Simulation summary

CHCHCHCHC/Ni(111)
functional: rev-vdW-DF2
shortest C–Ni bond length between adsorbate and surface: 1.81 Å
shortest H–Ni bond length between adsorbate and surface: 1.78 Å
max. C-C bond length (adsorbate): 1.43 Å
r_max(C–H), adsorbate-internal bonds: 1.16 Å